beta-In(IO<sub>3</sub>)<sub>3</sub>
functional: r2SCAN+rVV10
formation energy from the elements: -0.7 eV atom⁻¹

tetragonal Ba-Cu-Al compound BaCu<sub>4</sub>Al<sub>4</sub> (space group I4/m, tetragonal), NM calculation
functional: r2SCAN
formation energy from the elements: -0.3 eV atom⁻¹

rhombohedral Ca-Rh-Pt compound Ca<sub>4</sub>Rh<sub>5</sub>Pt<sub>3</sub> (space group R-3m, rhombohedral)
functional: PBE
formation energy from the elements: -0.6 eV atom⁻¹

SrCaBr2F2 (space group Pmma)
functional: HSE06
formation energy from the elements: -3.2 eV atom⁻¹

wurtzite MgS
functional: r2SCANh
formation energy from the elements: -1.7 eV atom⁻¹
expt.: MgS (niningerite, Fm-3m): formation enthalpy -348 kJ/mol, or -1.8 eV/atom (298.15 K)

Tl4TbTe5 (space group R-3m)
functional: r2SCAN
formation energy from the elements: -0.6 eV atom⁻¹

tetragonal NaNH<sub>2</sub> (space group I-4, tetragonal)
functional: r2SCAN
formation energy from the elements: -0.4 eV atom⁻¹
expt.: NaNH2 (Fddd): formation enthalpy -28.4 kcal/mol (298 K)

Ca2IrSi (space group Amm2)
functional: r2SCAN
formation energy from the elements: -0.6 eV atom⁻¹